DFT results

- Nb5AlSn2 (I4/mcm), (100) surface, ending in Nb over Sn: r²SCAN displacement of surface niobium atoms away from the middle of the slab -0.41 Å